Computed values

With r2SCAN+rVV10 + transition-state theory with a kT/h prefactor, we obtain for a Si dangling bond (backed by three Si) near the interface of SiO2 on Si0.75Ge0.25(001) strained to Si (0.8 Å into the Si0.75Ge0.25 from interface 2, total charge 0, reaction: Si• + H2 → Si-H + H) (remark: one path at one site in one model; the released atom ends up bonded, not free; an end point may not be fully relaxed; the path dips below its end; the same calculation in HSE06 missed its lab check) a log10(k_reverse [s⁻¹]) at 125 °C, incl. ZPE of 3.6 and a log10(k_reverse [s⁻¹]) at 400 °C, incl. ZPE of 7.6.